Cd4SSeTe2 [R3m], (11-20) surface, 6.6 Å film; HSE06; ionization potential 6.00 eV
Al3GaTe2SeS [P3m1]; PET-OMAD-S+D3(BJ) (machine-learned potential); elastic constant C44 8.98 GPa; highest zone-centre vibration of the computed cell 448.6 cm⁻¹; energy of mixing from Ga4Te2SeS and Al4Te2SeS in the P3m1 structure -25.28 meV/atom; Poisson's ratio (Hill average) 0.290